compound	functional	remark	result
(43-74) twin boundary in hcp ruthenium	r2SCAN	not checked against measurements; a lower structure may exist; may depend on the cell's size	work of separation 5.08 J/m²
decomposition of surface-bound SiF3I to SiF3* and I* on Ru/Si-terminated CsCl-type RuSi (110)	r²SCAN+rVV10//rev-vdW-DF2	the same calculation in rev-vdW-DF2 missed its lab check	activation barrier from the adsorbed reactant 0.37 eV; energy of the transition state relative to the gas-phase reactant -0.24 eV